r²SCAN gives the Mn-H pair (Mn on Ru's site and interstitial H) in Ru (P63/mmc) (supercell, N_sites = 96) a Mn–H separation in the most stable configuration found of 1.91 angstrom.